First-principles data

Task: estimate the r²SCAN+rVV10 shifted to the HSE06 gap result for tetragonal Na₂GaAlSe₄ (sodium gallium aluminum selenide) in I4̄.
Answer: refractive index at 589 nm (across c) 2.35 and refractive index at 589 nm (along c) 2.28

Task: estimate the DFT (r2SCAN) result for tetragonal RbAcMo₂O₈ (rubidium actinium molybdenum oxide) in P4/nnc.
Answer: electrons per atom (filled shells, Rb 4p) 6.0, band centre from the valence band top (filled shells, Rb 4p) -8.44 eV, electrons per atom (filled shells, Ac 6d) 1.0, band centre from the valence band top (filled shells, Ac 6d) -2.66 eV, electrons per atom (filled shells, Ac 5f) 0.4 and band centre from the valence band top (filled shells, Ac 5f) -1.92 eV

Q: What does r²SCAN+U+rVV10 give for Na2MnSnCl6 in R3?
A: The formation energy is -1.63 eV per atom.

Task: estimate the DFT (r2SCAN) result for the Mössbauer hyperfine parameters of 99Ru in monoclinic Li₄RuSbO₆ in C2.
Answer: isomer shift against Ru metal (Ru) -0.58 mm/s, quadrupole coupling (Ru) -1.43 mm/s, field gradient Vzz (Ru) -18.4 ×10²¹ V/m² and field gradient's asymmetry (Ru) 0.08